{"compound": "Ag2SbTe2Se", "space_group": "Cm, #8", "system": "Se_Ag^× defect, 36-atom cell", "method": "HSE12s", "remark": "doubtful: the average over energy may be far from the value at the Fermi level itself, and can even change the other way", "N(E) within ~0.4 eV of E_F [states/eV per atom]": 0.484}
{"compound": "TiZr3N", "space_group": "R-3m, #166", "system": "Se_N defect, 1 in 7", "method": "GAM", "N(E) within ~0.4 eV of E_F [states/eV per atom]": 0.956}
{"compound": "CoCrV2", "space_group": "P4/mmm, #123", "method": "r2SCAN meta-GGA", "remark": "doubtful", "N(E) within ~0.4 eV of E_F [states/eV per atom]": 0.764, "spin polarisation in the vicinity of the Fermi level [%]": 63.97, "maximum spin magnetic moment on a single atom [Bohr magnetons]": 1.257}
{"compound": "MnRhSb", "space_group": "F-43m", "system": "In substituting for Sb, 1 in 8", "method": "DFT (PBEsol)", "N(E) within ~0.4 eV of E_F [states/eV per atom]": 0.676, "spin polarisation in the vicinity of the Fermi level [%]": 5.12, "total magnetic moment per cell [Bohr magnetons]": 26.84, "maximum spin magnetic moment on a single atom [Bohr magnetons]": 3.706}
{"compound": "Sb3Se4", "space_group": "R-3m, #166", "system": "V_Sb^× defect (site 1 of 2), 49-atom cell", "method": "LDA (VWN)", "N(E) within ~0.4 eV of E_F [states/eV per atom]": 0.308}
{"compound": "Nb3Ge2", "space_group": "P4/mbm, #127", "system": "V_Nb^× defect (4-fold site), 30-atom cell", "method": "r²SCAN+rVV10", "N(E) within ~0.4 eV of E_F [states/eV per atom]": 0.463}
{"compound": "InIr2Sr2Si", "space_group": "P4mm, #99", "system": "Ir_In^× defect, 24-atom cell", "method": "r²SCAN+SOC", "remark": "doubtful: the average over energy may be far from the value at the Fermi level itself, and can even change the other way", "N(E) within ~0.4 eV of E_F [states/eV per atom]": 0.438}
{"compound": "Al3Ga4CuLa2", "space_group": "P-4m2, #115", "method": "DFT-LDA", "remark": "doubtful: the average over energy may be far from the value at the Fermi level itself, and can even change the other way", "N(E) within ~0.4 eV of E_F [states/eV per atom]": 0.298}
{"compound": "Ti6N", "space_group": "C2/m", "method": "TM", "N(E) within ~0.4 eV of E_F [states/eV per atom]": 0.912}
{"compound": "Al3CuPt4Sr2", "space_group": "P-4m2, #115", "system": "Ga_Al defect (4-fold site), 1 in 12", "method": "DFT-LDA", "N(E) within ~0.4 eV of E_F [states/eV per atom]": 0.445}
{"compound": "AlMnCa2O5", "space_group": "Cm, #8", "system": "Si_Al defect, 1 in 4", "method": "r²SCAN+rVV10", "N(E) within ~0.4 eV of E_F [states/eV per atom]": 0.034, "spin polarisation in the vicinity of the Fermi level [%]": 99.82, "total magnetic moment per cell [Bohr magnetons]": 17, "maximum spin magnetic moment on a single atom [Bohr magnetons]": 3.608}
{"compound": "Sn2Si3C2Ge3", "space_group": "C2", "method": "DFT (PBEsol)", "N(E) within ~0.4 eV of E_F [states/eV per atom]": 0.126}
{"compound": "CoMo6Ti", "space_group": "C2/m, #12", "system": "Ti_Mo^× defect (next to 2 Co, 10 Mo and 2 Ti), 24-atom cell", "method": "HSE06 hybrid DFT", "N(E) within ~0.4 eV of E_F [states/eV per atom]": 0.560, "spin polarisation in the vicinity of the Fermi level [%]": 12.86, "total magnetic moment per cell [Bohr magnetons]": 6.588, "maximum spin magnetic moment on a single atom [Bohr magnetons]": 2.121}
{"compound": "AlPt2Mg", "space_group": "I4/mmm, #139", "system": "V_Al^× defect, 32-atom cell", "method": "LAK", "N(E) within ~0.4 eV of E_F [states/eV per atom]": 0.206}
{"compound": "CrTi2MoN4", "space_group": "P3m1", "system": "W substituting for Cr, 1 in 4", "method": "HSE06 hybrid DFT", "N(E) within ~0.4 eV of E_F [states/eV per atom]": 0.415}
{"compound": "Ga3Ag8Ba3", "space_group": "P-1, #2", "method": "HSE06 hybrid DFT", "N(E) within ~0.4 eV of E_F [states/eV per atom]": 0.429}
{"compound": "InCu2IrSc4", "space_group": "R-3m, #166", "system": "V_Ir^× defect, 32-atom cell", "method": "HSE06 hybrid DFT", "N(E) within ~0.4 eV of E_F [states/eV per atom]": 0.539}
{"compound": "Cu3MoTe4", "space_group": "P-43m, #215", "system": "Cu_i^× defect, 32-atom cell", "method": "DFT (PBEsol)", "N(E) within ~0.4 eV of E_F [states/eV per atom]": 0.654}
{"compound": "Sc4PAsBi2", "space_group": "P2/m, #10", "method": "DFT-LDA", "N(E) within ~0.4 eV of E_F [states/eV per atom]": 0.335}
{"compound": "Sn2InAg7Au2", "space_group": "Amm2, #38", "system": "V_Ag^× defect (next to 8 Ag and 4 Au), 36-atom cell", "method": "rVV10", "remark": "doubtful", "N(E) within ~0.4 eV of E_F [states/eV per atom]": 0.303}
{"compound": "Al4PtCo2Ru", "space_group": "R-3m, #166", "method": "mBEEF", "N(E) within ~0.4 eV of E_F [states/eV per atom]": 0.439}
{"compound": "Y8GeAs3Te3", "space_group": "R-3m", "system": "neutral H interstitial, 30-atom cell", "method": "HSE06 hybrid DFT", "N(E) within ~0.4 eV of E_F [states/eV per atom]": 0.339}
{"compound": "SnInCu6", "space_group": "P-6m2, #187", "system": "Ni_Cu defect (site 2 of 2), 1 in 18", "method": "r2SCAN meta-GGA", "remark": "doubtful", "N(E) within ~0.4 eV of E_F [states/eV per atom]": 0.294}
{"compound": "Sr2Pd5Au5", "space_group": "Pmmm", "system": "Ba substituting for Sr (next to 6 Au and 12 Pd), 1 in 4", "method": "r²SCAN+SOC", "N(E) within ~0.4 eV of E_F [states/eV per atom]": 0.431}
{"compound": "Pd2Ta", "space_group": "Immm, #71", "system": "Na_Ta defect, 1 in 9", "method": "BEEF-vdW", "N(E) within ~0.4 eV of E_F [states/eV per atom]": 0.628}
{"compound": "A15 InNb3", "system": "vanadium-for-In substitution, 25% V", "method": "HISS", "N(E) within ~0.4 eV of E_F [states/eV per atom]": 0.804}
{"compound": "BaZnGa", "space_group": "P63/mmc", "method": "HSE06 hybrid DFT", "N(E) within ~0.4 eV of E_F [states/eV per atom]": 0.723}
{"compound": "VRhSb", "space_group": "F-43m", "system": "neutral V vacancy, 24-atom cell", "method": "AM05", "N(E) within ~0.4 eV of E_F [states/eV per atom]": 0.784, "spin polarisation in the vicinity of the Fermi level [%]": 52.82, "total magnetic moment per cell [Bohr magnetons]": 2.977, "maximum spin magnetic moment on a single atom [Bohr magnetons]": 0.609}
{"compound": "PdRhYCa", "space_group": "F-43m, #216", "system": "V_Pd^× defect, 32-atom cell", "method": "r²SCAN+D3(BJ)", "N(E) within ~0.4 eV of E_F [states/eV per atom]": 0.431}
{"compound": "Pd5Pt5Fe2", "space_group": "C2/m, #12", "system": "Pt_Pd^× defect (next to 2 Fe, 5 Pd and 5 Pt), 36-atom cell", "method": "r2SCAN meta-GGA", "N(E) within ~0.4 eV of E_F [states/eV per atom]": 0.788, "spin polarisation in the vicinity of the Fermi level [%]": -15.93, "total magnetic moment per cell [Bohr magnetons]": 30.39, "maximum spin magnetic moment on a single atom [Bohr magnetons]": 3.556}
{"compound": "RuV15", "space_group": "Pm-3m, #221", "system": "B_i^× defect, 32-atom cell", "method": "HSE06 hybrid DFT", "N(E) within ~0.4 eV of E_F [states/eV per atom]": 0.957}
{"compound": "Y5CN4", "space_group": "R-3m, #166", "system": "C_i^× defect, 30-atom cell", "method": "DFT (PBEsol)", "N(E) within ~0.4 eV of E_F [states/eV per atom]": 0.117}